{"compound": "gas-phase dissociative ionization e⁻ + SnMe2(vinyl) → SnMe2 + C2H3⁺ + 2 e⁻", "method": "PBE0-D3(BJ)//ωB97X-D3(BJ)", "remark": "not checked against measurements", "0 K thermochemical limit for the reaction [eV]": 10.73}
{"compound": "gas-phase dissociative ionization e⁻ + MoMeCl2 → MoCl2⁺ + CH3 + 2 e⁻", "method": "B2GP-PLYP-D3(BJ)//ωB97X-D3(BJ)", "remark": "not checked against measurements", "0 K thermochemical limit for the reaction [eV]": 11.04}
{"compound": "Cl⁻ production by DEA to gas-phase MoCl2I with MoClI as the neutral fragment", "method": "PBE0-D3(BJ)//ωB97X-D3(BJ)", "remark": "not checked against measurements", "0 K thermochemical limit for the reaction [eV]": 0.39}
{"compound": "gas-phase dissociative electron attachment e⁻ + Nb(O)Me → NbO + CH3⁻", "method": "B2GP-PLYP-D3(BJ)//ωB97X-D3(BJ)", "remark": "not checked against measurements", "0 K thermochemical limit for the reaction [eV]": 2.61}
{"compound": "gas-phase dissociative ionization e⁻ + Zn(OEt) → Zn⁺ + OEt + 2 e⁻", "method": "ωB97M-V//ωB97X-D3(BJ)", "remark": "not checked against measurements; a structure keeps a stray imaginary mode", "0 K thermochemical limit for the reaction [eV]": 10.49}
{"compound": "gas-phase EI fragmentation pathway ZrCl3(NSi2H6) + e⁻ → ZrCl2(NSi2H6) + Cl⁺ + 2e⁻", "method": "PBE0-D3(BJ)//ωB97X-D3(BJ)", "remark": "not checked against measurements", "0 K thermochemical limit for the reaction [eV]": 17.93}
{"compound": "dissociative electron ionisation of isolated InH3(CO) (products: InH3, CO⁺, 2 e⁻)", "method": "B2GP-PLYP-D3(BJ)//ωB97X-D3(BJ)", "remark": "not checked against measurements", "0 K thermochemical limit for the reaction [eV]": 14.28}
{"compound": "Cl⁻ production by DEA to gas-phase ClNO with NO as the neutral fragment", "method": "r2SCAN-D4//ωB97X-D3(BJ)", "remark": "not checked against measurements", "0 K thermochemical limit for the reaction [eV]": -1.67}
{"compound": "gas-phase dissociative ionization e⁻ + TiCpF3 → TiF3 + Cp⁺ + 2 e⁻", "method": "PBE0-D3(BJ)//ωB97X-D3(BJ)", "remark": "not checked against measurements", "0 K thermochemical limit for the reaction [eV]": 11.30}
{"compound": "gas-phase dissociative ionization e⁻ + Mg(OH)(OiPr) → Mg(OH) + OiPr⁺ (rearranged) + 2 e⁻", "method": "B2GP-PLYP-D3(BJ)//ωB97X-D3(BJ)", "remark": "not checked against measurements", "0 K thermochemical limit for the reaction [eV]": 9.71}
{"compound": "gas-phase dissociative ionization e⁻ + Sn(tBu)(NMe2) → Sn(tBu) + NMe2⁺ + 2 e⁻", "method": "PBE0-D3(BJ)//ωB97X-D3(BJ)", "remark": "not checked against measurements; a ground state's spin is unsure; the ion is taken intact, though it has a lower isomer", "0 K thermochemical limit for the reaction [eV]": 11.22}
{"compound": "the gas-phase ion-pair formation e⁻ + SiMe2(NHtBu) → SiMe2⁻ + NHtBu⁺ (rearranged) + e⁻", "method": "r2SCAN-D4//ωB97X-D3(BJ)", "remark": "not checked against measurements", "0 K thermochemical limit for the reaction [eV]": 7.66}